[revTPSS] MgCd4Zn3O8 (space group Pm, no. 6), +1.2% uniaxial strain along [001] (remark: doubtful: the gap is so narrow that the bands may be inverted): hole mass (harmonic mean over directions) = 0.196 m_e